{"formula": "SiO2(101) (α-cristobalite, 4.9 single silanols/nm²)", "case": "band of the Si-O stretch of OH bonded to Hf and Si (mixed with the motion of the slab's own bonds; one mode per cell) at the reacting site after the step B-O-H* + Hf(NMe2)4 → B-O-Hf(NMe2)3* + HNMe2 (earlier: BCl3 binds at O-H and loses Cl as HCl, then H2O replaces the grafted group's Cl with OH, releasing HCl (twice)), A_cell = 1.6 nm²", "xc": "rev-vdW-DF2", "remark": "such values missed their lab check in r2SCAN+rVV10; the product may have lower forms", "harmonic wavenumber [cm-1]": 836}